Compound, Case, Functional, Remark, Result
cubic Pt (111)/monoclinic Te2O5 (001) interface, -, r2SCAN+rVV10, -, shortest distance across the interface 2.06 Å; interface dipole -0.23 eV
film of cubic C (111) on rhombohedral BaSnF6 (11-20), -, r2SCAN+rVV10 with HSE06 band edges, -, VBO (film relative to the substrate) 4.31 eV; CBO (film relative to the substrate) 1.86 eV
Ca(001) on Ti2N(110) (anti-rutile structure), -, r2SCAN+rVV10, -, ideal work of separation 1.71 J m⁻²; work of adhesion (capped at twice the metal surface energy) 1.10 J m⁻²; contact angle (CA) 0 °; interface spacing 1.68 Å
a-Mg0.8Ti0.2O1.03N0.11/InP stack, -, r2SCAN meta-GGA, a learned potential made the glass; this method failed its lab check, volumetric mass density of the gate dielectric 3.097 g cm⁻³; relative permittivity of the insulating film at optical frequencies 3.437
"film of cubic CdS (110) on tetragonal AlGaAs2 (100) [zincblende (110)], fit 3", -, r2SCAN+rVV10 with dielectric-dependent hybrid r2SCAN band edges, this method missed its lab check, VBO (film relative to the substrate) -1.46 eV; CBO (film relative to the substrate) -0.71 eV
monoclinic ZrSe3 (001)/monoclinic HfSe3 (001) interface, -, r2SCAN+rVV10, -, ideal work of separation 0.35 J m⁻²; shortest distance across the interface 3.83 Å; interface dipole 0.01 eV
"largely disordered CaNb gate electrode on a-Al2O3, interfacial oxygen 4.5 nm⁻²", -, r2SCAN meta-GGA, a learned potential made the glass; this method failed its lab check, effective work function (EWF) 3.248 eV
film of cubic TiPtSn (110) on cubic InP (110), -, r2SCAN+rVV10 with HSE06 band edges, -, VBO (film relative to the substrate) 1.19 eV; CBO (film relative to the substrate) 1.01 eV
hexagonal Ti5Si3 (0001)/orthorhombic Ag3PS4 (010) interface, -, r2SCAN+rVV10, this method failed a lab check: work of separation, ideal work of separation 2.70 J m⁻²
RhGa/Ge (100), -, r2SCAN meta-GGA, -, γ_int 0.73 J m⁻²
hexagonal Pm (0001) contact to trigonal SrMg2Sb2 (0001), -, r2SCAN+rVV10 with HSE06 band edges, this method failed a lab check: a barrier's change between two metals on one substrate; 4f levels left out, n-type barrier height 0.38 eV; p-type barrier height 0.91 eV
orthorhombic Cu3Al (100) contact to trigonal Ho2O2Se (0001), -, r2SCAN+rVV10 with HSE06 band edges, this method failed a lab check: a barrier's change between two metals on one substrate; 4f levels left out, n-type barrier height 1.79 eV; p-type barrier height 1.17 eV
"Al/Ge junction, Al(001) on Ge(001), with substitutional Ga on the Ge site at the interface", incorporated dose: 1.55x10^14 at/cm2, HSE06 hybrid DFT, the reference site may not be converged; an idealized interface; the same calculation in r2SCAN failed its lab check, interfacial segregation energy (Ge bulk reference) -0.65 eV
F-43m AlAs(110) on C2/m Ga2O3(100), -, r2SCAN+rVV10 with HSE06 band edges, -, VBO (film relative to the substrate) 2.89 eV; CBO (film relative to the substrate) 0.70 eV
"InAs/HgxCd1−xSe (x = 0.0625), (110) orientation, at the in-plane lattice constant of GaSb", -, HSE06 + SOC, this method failed a lab check: barrier for electrons, CBO (second layer relative to the first layer) 0.263 eV
Ti2In5/diamond (100), -, r2SCAN meta-GGA, -, γ_int 3.63 J m⁻²
film of tetragonal NiF2 (100) on TiO2 (101) (I41/amd), -, r2SCAN+rVV10 with HSE06 band edges, -, VBO (film relative to the substrate) -0.33 eV; CBO (film relative to the substrate) 2.06 eV
FeNi on amorphous SiO2, -, r2SCAN meta-GGA, a learned potential made the glass, effective work function (EWF) 4.358 eV; vacuum work function of the separated metal slab 4.372 eV; unrelaxed work of adhesion 1.113 J m⁻²
Re/Cd2SeTe (110), -, r2SCAN with HSE06 band edges, this method failed a lab check: a barrier's change between two contacts on one III–V crystal; this method failed a lab check: a barrier's change between two nitrides or other such compounds on Si or Ge, n-type barrier height -0.37 eV; p-type barrier height 1.47 eV
a-Hf0.9Si0.1O1.71N0.19/GaN stack, -, dielectric-dependent PBE0, a learned potential made the glass, "theoretical Eg,ins 5.466 eV"
"largely disordered LuPt gate electrode on a-Al2O3, interfacial oxygen 4.5 nm⁻²", -, r2SCAN meta-GGA, a learned potential made the glass, vacuum work function of the separated metal slab 3.859 eV
"GaSb/AlxGa1−xSb (x = 0.8125), (001) orientation, at the in-plane lattice constant of Al0.8125Ga0.1875Sb", -, HSE06 + SOC, -, CBO (second layer relative to the first layer) 0.527 eV; VBO (first layer relative to the second layer) 0.419 eV; theoretical band gap of the first layer 0.496 eV; theoretical band gap of the second layer 1.442 eV
"BaZrxTi1−xO3 (x = 0.75)/Ba0.5Ca0.5Zr0.5Sn0.5O3, (001) orientation, at the in-plane lattice constant of BaZr0.75Ti0.25O3", -, a dielectric-dependent hybrid + SOC, this method failed a lab check: barrier for electrons, CBO (second layer relative to the first layer) 1.390 eV
tetragonal LuPO4 (100)/tetragonal MgF2 (110) interface, -, r2SCAN+rVV10, -, ideal work of separation 0.66 J m⁻²; shortest distance across the interface 2.18 Å; interface dipole -0.97 eV
trigonal Mg(OH)2 (0001)/1L WS2 interface, -, r2SCAN+rVV10, an idealized interface; this method failed its lab check, clamped-ion inverse interface capacitance 7.2 m²/F; EOT adder in the frozen-ion approximation 2.5 Å
cubic LaNi2 (111)/hexagonal MoSe2 (0001) interface, -, r2SCAN+rVV10, -, shortest distance across the interface 2.38 Å; interface dipole -1.14 eV
cubic SrHg (111)/rhombohedral HgIn (01-12) interface, -, r2SCAN+rVV10, -, ideal work of separation 1.45 J m⁻²; shortest distance across the interface 2.91 Å; work function of the film minus that of the substrate -1.54 eV
LaOBr (001)/TiAl (101) interface, -, r2SCAN+rVV10, -, interface spacing 2.58 Å
a-Al0.7Si0.3O1.65/Ge stack, -, r2SCAN with hybrid band edges, a learned potential made the glass; this method failed its lab check, CBO (barrier for electrons) 3.551 eV; VBO (barrier for holes) 3.696 eV
tetragonal LaCuOS (102)/tetragonal AlInP2 (100) [zincblende (110)] interface, -, r2SCAN+rVV10, -, ideal work of separation 1.21 J m⁻²; shortest distance across the interface 1.80 Å; interface dipole -1.40 eV
La in place of Ti at the interface of C54-TiSi2(111) on Si(001), 1.12×10¹⁴ per cm², HSE06 hybrid DFT, a lone dopant may differ; an idealized interface; the same calculation in r2SCAN failed its lab check, "substitutional impurity energy on the Ti site in the second atomic layer of C54-TiSi2, relative to the main interface site -0.01 eV; segregation-profile energy at the Ti site in the bulk-like region of C54-TiSi2, zero at the main interface site 4.63 eV"
"β-(AlxGa1−x)2O3 (x = 0.125)/β-(AlxIn1−x)2O3 (x = 0.75), (−201) orientation, at the in-plane lattice constant of β-Al1.5In0.5O3", -, a dielectric-dependent hybrid + SOC, this method failed a lab check: barrier for holes, VBO (first layer relative to the second layer) 0.061 eV